Calculations on an oxygen monovacancy complexed with aluminum replacing hafnium (V_O–Al_Hf) in monoclinic HfZrO4 (HZO) in Pc, monoclinic (polar orthorhombic phase, Hf and Zr in alternate (001) planes, charge 0, spin 1/2, on the O site with 2 Hf and 2 Zr at a mean 2.19 Å, about C1 symmetry, nucleus: O with 1 Al at 2.01 Å, 2 Zr at 2.19 to 2.46 Å and 1 Hf at 2.21 Å, 2.21 Å from the atom with the most spin) with r²SCAN on HSE06 geometries yield a ¹⁷O quadrupole coupling constant of -1.21 MHz and a site spin magnetisation (Voronoi-cell integration) of 0.035 electrons. With r²SCAN on HSE06 geometries, we obtain for manganese replacing hafnium (Mn_Hf) in m-hafnia (charge +1, spin 2, about C1 symmetry, nucleus: O with 3 Hf at 2.14 to 2.19 Å, 2.87 Å from the atom with the most spin) (remark: the ground state is unsure) a ¹⁷O quadrupole coupling constant of -10.4 MHz and a site spin magnetisation (Voronoi-cell integration) of 0.659 electrons. Calculations on chromium replacing silicon (Cr_Si) in α-quartz silicon dioxide in P3221, trigonal (charge -1, spin 3/2, about C2 symmetry, nucleus: O with 1 Si at 1.58 Å and 1 Cr at 1.83 Å, 1.83 Å from the atom with the most spin, mean of 2 alike) with r²SCAN on HSE06 geometries yield a ¹⁷O quadrupole coupling constant of -3.86 MHz and a site spin magnetisation (Voronoi-cell integration) of 0.053 electrons. With r²SCAN on HSE06 geometries, we obtain for magnesium replacing indium complexed with fluorine replacing oxygen (Mg_In–F_O) in bixbyite indium(III) oxide in Ia-3, cubic (charge +1, spin 1/2, on the In site with 6 O at a mean 2.18 Å, about C1 symmetry, nucleus: O with 4 In at 2.14 to 2.30 Å, 2.7 Å from the atom with the most spin) a ¹⁷O quadrupole coupling constant of -1.40 MHz and a site spin magnetisation (Voronoi-cell integration) of 0.117 electrons.